First-principles data

| crystal | symmetry | case | functional | remark | average volume per atom [Å^3/atom] |
|---|---|---|---|---|---|
| Sc3VRu4 | R-3m | -0.75% biaxial strain in the (0001) plane | GGA-PBEsol | - | 15.0 |
| ordered W0.75Mo0.25S2 | P-6m2 | - | GFN1-xTB (tight binding) | doubtful: it relaxed to a cell whose proportions differ from the given one's by over 8% | 17.1 |